Calculated properties

RuH(PF$_2$)$_2$* → Ru(PF$_2$)$_2$* + H* on Ru(0001) by RPBE//rev-vdW-DF2 (remark: this method puts whole depositions too far uphill) => reaction energy (each species adsorbed separately) -0.20 eV
SiO$_2$ (amorphous, dried, strained exposed Si, 1.4 free OH/nm²), BCl3 adsorbed, 1.45 nm² cell by r2SCAN+rVV10 (remark: one patch of a glass that a learned potential made; the slab has a lower form) => shortest distance from the molecule's B to the surface's O 1.61 Å, shortest distance from the molecule's Cl to the surface's H 2.48 Å, elongation of the molecule's most stretched B-Cl bond on adsorption 6 %, net Bader charge of the adsorbed molecule -0.03 e